Calculated properties

## SrBi₂Se₆ in P3̄1m
PBEsol+D3 results
electronic DOS in a window of about ±0.2 eV centered on the Fermi energy: 0.518 states/eV per atom

## ZnSnTe₂ in R3̄m
DFT-LDA results
electronic DOS in a window of about ±0.2 eV centered on the Fermi energy: 0.217 states/eV per atom

## La₂Rh₂Ag in P2/m, (001) plane strained biaxially by +2.4%, remaining dimensions unchanged
HSE12s results
electronic DOS in a window of about ±0.2 eV centered on the Fermi energy: 0.470 states/eV per atom

## Ti3Ru3BP2 in P-62m
TM results
electronic DOS in a window of about ±0.2 eV centered on the Fermi energy: 0.659 states/eV per atom

## Lu₄Ti₂MgZnN₂ in I4/mmm, using the Sc₄Ti₂MgZnN₂ cell parameters
r2SCAN+rVV10 results
electronic DOS in a window of about ±0.2 eV centered on the Fermi energy: 0.493 states/eV per atom

## ZrTiMoLi in F4̄3m
DFT-LDA results
electronic DOS in a window of about ±0.2 eV centered on the Fermi energy: 0.700 states/eV per atom
Fermi velocity averaged over the Fermi surface: 3.947 10⁵ m/s

## Ni₃InSn₂ in P6/mmm, +3% biaxial strain parallel to (0001)
vdW-DF-cx results
electronic DOS in a window of about ±0.2 eV centered on the Fermi energy: 0.401 states/eV per atom
strain-induced change in total energy: 21.45 meV/atom
average in-plane stress (tensile positive): 6.027 GPa

## L10 AuCu in P4/mmm, +2% uniaxial strain along [100]
LDA+SOC results
electronic DOS in a window of about ±0.2 eV centered on the Fermi energy: 0.296 states/eV per atom
Fermi velocity averaged over the Fermi surface: 9.378 10⁵ m/s

## Mg₃AuZn₂ in P4/mmm
HSE12+SOC results
remark: doubtful: the k-mesh, or the interpolation on it, may be too coarse
electronic DOS in a window of about ±0.2 eV centered on the Fermi energy: 0.204 states/eV per atom

## YNi₄Ga in Cmmm
HSE06 hybrid DFT results
electronic DOS in a window of about ±0.2 eV centered on the Fermi energy: 0.329 states/eV per atom

## TiZrSSe3 in P3m1
r2SCAN+D3(BJ) results
electronic DOS in a window of about ±0.2 eV centered on the Fermi energy: 0.325 states/eV per atom

## Ti₃Au in P4/mmm, +2% biaxial strain parallel to (001)
SCAN results
electronic DOS in a window of about ±0.2 eV centered on the Fermi energy: 0.978 states/eV per atom
Fermi velocity averaged over the Fermi surface: 2.274 10⁵ m/s

## Rh₂CuAl₂ in P3m1
HSE12s results
electronic DOS in a window of about ±0.2 eV centered on the Fermi energy: 0.249 states/eV per atom

## AgCu in R3̄m
AM05 results
electronic DOS in a window of about ±0.2 eV centered on the Fermi energy: 0.284 states/eV per atom
Fermi velocity averaged over the Fermi surface: 12.23 10⁵ m/s
orientationally averaged unscreened plasma frequency: 8.942 eV
unscreened plasma energy in the basal plane: 8.996 eV
c-axis Drude plasma frequency: 8.834 eV
ρ_0λ averaged over transport directions: 7.634 10⁻¹⁶ Ω m²

## SrPtAs₂ in P2/m
OFR2 results
electronic DOS in a window of about ±0.2 eV centered on the Fermi energy: 0.108 states/eV per atom

## TiAg in Pmma, -2.4% biaxial strain in the (010) plane
LAK results
electronic DOS in a window of about ±0.2 eV centered on the Fermi energy: 0.719 states/eV per atom
Fermi velocity averaged over the Fermi surface: 3.939 10⁵ m/s
spin polarization P close to the Fermi level: -7.81 %
maximum site-projected spin moment: 0.983 Bohr magnetons

## Y₃Mg₂Al in P4/mmm
WC results
electronic DOS in a window of about ±0.2 eV centered on the Fermi energy: 0.978 states/eV per atom

## Sc₃Mn₂Zn in P4/mmm
DFT-LDA results
electronic DOS in a window of about ±0.2 eV centered on the Fermi energy: 1.168 states/eV per atom
spin polarization P close to the Fermi level: -58.13 %
maximum site-projected spin moment: 1.719 Bohr magnetons

## Mo₃P (trimolybdenum phosphide) in Pm3̄n, using the V₃P cell parameters
HSE06 hybrid DFT results
electronic DOS in a window of about ±0.2 eV centered on the Fermi energy: 0.391 states/eV per atom

## Ag₄Zn₂InGa in Cmmm
DFT-LDA results
electronic DOS in a window of about ±0.2 eV centered on the Fermi energy: 0.295 states/eV per atom

## Ba2NiZnAs2 in P-6m2
r2SCAN+rVV10 results
electronic DOS in a window of about ±0.2 eV centered on the Fermi energy: 0.559 states/eV per atom

## Mn (elemental manganese) in R3̄m, P = 15 GPa
DFT (PBEsol) results
electronic DOS in a window of about ±0.2 eV centered on the Fermi energy: 1.311 states/eV per atom
Fermi velocity averaged over the Fermi surface: 3.114 10⁵ m/s

## MgCoNi₂C in P4/mmm
DFT-LDA results
electronic DOS in a window of about ±0.2 eV centered on the Fermi energy: 0.679 states/eV per atom

## ScRu2P2 in I4/mmm
r2SCAN+rVV10 results
electronic DOS in a window of about ±0.2 eV centered on the Fermi energy: 0.364 states/eV per atom

## Hf₂Si (dihafnium silicide) in I4/mcm
BEEF-vdW results
electronic DOS in a window of about ±0.2 eV centered on the Fermi energy: 0.405 states/eV per atom

## Ti3ZrC2As2 in P3m1, on the lattice of Ti3TaC2As2
HSEsol+SOC results
electronic DOS in a window of about ±0.2 eV centered on the Fermi energy: 0.509 states/eV per atom

## HfZrIn in P4/nmm, -2.4% biaxial strain parallel to (110)
r2SCAN meta-GGA results
electronic DOS in a window of about ±0.2 eV centered on the Fermi energy: 0.773 states/eV per atom
strain-induced change in total energy: 19.48 meV/atom
average in-plane stress (tensile positive): -5.947 GPa

## LaInC in P4/nmm, on the lattice of LaInO
WC results
remark: doubtful
electronic DOS in a window of about ±0.2 eV centered on the Fermi energy: 0.827 states/eV per atom

## NaIn₃ in I4/mmm
DFT (PBEsol) results
electronic DOS in a window of about ±0.2 eV centered on the Fermi energy: 0.428 states/eV per atom
Fermi velocity averaged over the Fermi surface: 10.13 10⁵ m/s

## Ti2Rh4SiGe in Cmmm, +1.5% biaxial strain in the (001) plane
OFR2 results
electronic DOS in a window of about ±0.2 eV centered on the Fermi energy: 0.364 states/eV per atom
strain-induced change in total energy: 9.130 meV/atom
average in-plane stress (tensile positive): 7.004 GPa

## BaAsF in Cmcm
SG4 results
remark: doubtful
electronic DOS in a window of about ±0.2 eV centered on the Fermi energy: 0.157 states/eV per atom

## Nb₄Pd in Fmmm
DFT-LDA results
electronic DOS in a window of about ±0.2 eV centered on the Fermi energy: 1.039 states/eV per atom